First-principles data

Co₄NiCu (R3, No. 146), neutral Cu vacancy defect, 24-atom cell by hybrid DFT (HSE06) (remark: doubtful: the cells may be in different spin or electronic states, so their differences needn't come from the stated change) => electronic DOS in a window of about ±0.4 eV centered on the Fermi energy 0.252 states/eV per atom, degree of spin polarisation around E_F -17.90 %, net μ_spin per cell 34.99 Bohr magnetons, maximum site-projected spin moment 2.205 Bohr magnetons